r2SCAN meta-GGA run on (426̄3) twin in TaN (WC prototype) (remark: not checked against measurements; a lower structure may exist) finished: work of separation into two free surfaces = 3.74 J/m²
r2SCAN+rVV10//rev-vdW-DF2 run on the reaction Co(tmeda)Cl2* + AlI3* → Co(tmeda)Cl* + AlClI3* on Al/Co-terminated CoAl(110), tmeda: tetramethylethylenediamine (remark: this method puts whole depositions too far uphill; the energy of spin polarization is rev-vdW-DF2's; an adsorbate has partly split; the slab's lower magnetic state isn't used) finished: reaction energy with each species adsorbed separately = 0.02 eV